First-principles data

| Formula | Space group | Case | Functional | Remark | Result |
|---|---|---|---|---|---|
| Ba3Pd2Hg3 | Cmcm, orthorhombic | - | r2SCAN | - | computed band gap 0.00 eV |
| Ti13Ni2 | P-1, triclinic | - | r²SCAN+rVV10 | - | volume 16.0 Å³/atom |
| ScV2O6 | Cm, monoclinic | temperature: 300 | Boltzmann equation in the hybrid HSE06 | without scattering by spins | mean lattice thermal conductivity at 300 K by the Boltzmann equation in HSE06 2.75 W/(m K); lattice thermal conductivity in its worst direction at 300 K by the Boltzmann equation in HSE06 1.91 W/(m K); ratio of the best direction's lattice thermal conductivity to the worst's at 300 K by the Boltzmann equation in HSE06 1.97 |
| Sr2Zn2Al | Immm | - | r2SCAN | - | volume 26.4 Å³/atom |
| Fe7Ni5 | P4/mmm, tetragonal | - | Meep, on r²SCAN | - | wire-grid extinction ratio at 365 nm 30.3 dB; wire-grid transmittance at 365 nm 68 % |
| Co4GeB | Pnma, orthorhombic | - | r2SCAN | - | computed band gap 0.00 eV |
| Nb3Al2C | P4132, cubic | (210) facet | r2SCAN | - | work function 4.03 eV |
| Pd2HfIn | Fm-3m | - | r2SCAN | - | density 11.99 g/cm³; energy above competing phases -26 meV/atom; cohesive energy 4.97 eV/atom; states at Fermi level 0.55 per eV per atom |
| FeVMoO7 | P-1 | - | r²SCAN+U | - | bulk modulus 77 GPa |
| HgCdO2 | C2/m, monoclinic | - | r²SCAN+rVV10 | - | net magnetic moment 0.00 μB/atom |
| AgMg2GaS4 | I-42m, tetragonal | - | r2SCAN | - | lattice thermal conductivity along a at 300 K by the Boltzmann equation in r2SCAN 3.68 W/(m K); lattice thermal conductivity along b at 300 K by the Boltzmann equation in r2SCAN 3.68 W/(m K); lattice thermal conductivity along c at 300 K by the Boltzmann equation in r2SCAN 3.19 W/(m K); free path beyond which half of the heat is carried at 300 K by the Boltzmann equation in r2SCAN 49.6 nm; mean lattice thermal conductivity with one isotope of each element at 300 K by the Boltzmann equation in r2SCAN 3.56 W/(m K); share of the heat-carrying phonons' scattering that is by four-phonon collisions in r2SCAN at 300 K 21.3 % |
| InAsS4 | I-4, tetragonal | - | HSEsol | - | computed least direct gap 3.38 eV; computed band gap with spin-orbit coupling 2.97 eV; density 3.46 g/cm³; energy above competing phases 75 meV/atom |
| Rh4Zn3Ge | P4/mmm, tetragonal | - | r2SCAN | - | formation energy -0.55 eV/atom |
| HgMoO4 | C2/c | - | an optimally tuned hybrid with spin-orbit coupling | - | computed band gap 3.85 eV |
| Bi5Se5S2 | C2/m, monoclinic | - | r²SCAN+rVV10 | - | bulk modulus 40 GPa |
| Ta2S9 | P-1, triclinic | - | derived from AMSET without the carriers' screening of phonons (r²SCAN's bands fitted to HSE06's, with spin-orbit coupling), and from the phonons' Boltzmann equation (r²SCAN+rVV10) | - | peak figure of merit with electrons at 300 K for the calculated lattice 0.056 |